Simulation summary

r²SCAN+rVV10 gives Co_3 on clean monoclinic WO$_{3}$(001) (energetically preferred 3D or upright adsorption geometry) (remark: an atom lies within the surface) a shortest Co-Co bond length in the cluster of 2.30 Å, a nearest-neighbour distance to surface O of 1.94 Å, a Q$_{Bader}$ of the cluster of 1.67 e, a cluster net spin magnetic moment from Hirshfeld analysis of 6.9 Bohr magnetons and an E$_{adh}$, frozen free-cluster reference (positive = bound) of 6.04 eV.